First-principles data

additional He atom in a-Ti₃₇Al₂₇C₃₆, no ZPVE, mean of per-cell values by r2SCAN (remark: not checked against measurements; a site's energy may be too low, if the glass itself settled; a cell of the glass isn't fully settled; a most stable site has a host atom moved to another place, and a lower one may have been missed; a learned potential made the glass) → solution energy at the most stable site per atom, from He gas 1.40 eV
an extra Cl atom in amorphous TiN, in one cell, at the most stable site, with nearby atoms Ti 2.37, Ti 2.46, Ti 2.53, Ti 2.61, N 2.67, Ti 2.77 Å away, without zero-point energy by RPBE on rescaled r²SCAN geometries (remark: not checked against measurements; the glass itself settled at a site, which makes this unsure; a most stable site has a host atom moved to another place, and a lower one may have been missed; a learned potential made the glass) → absorption energy per atom at the most stable site relative to Cl₂ gas -0.91 eV
an extra O atom in amorphous W4N, in one cell, at the most stable site, with nearby atoms W 2.07, W 2.11, W 2.11, W 2.23 Å away, without zero-point energy by PBEsol on rescaled r²SCAN geometries (remark: not checked against measurements; a most stable site has a host atom moved to another place, and a lower one may have been missed; a learned potential made the glass) → solution energy E_sol at the lowest-energy site (per atom, referenced to triplet O₂ gas) -2.89 eV
additional H atom in a-Ti₄₂C₁₇N₄₁, single cell, most stable site, neighbours C 1.10, C 2.15, Ti 2.34 Å, no ZPE by r2SCAN (remark: not checked against measurements; a learned potential made the glass) → absorption energy per atom at the most stable site relative to H₂ gas -0.65 eV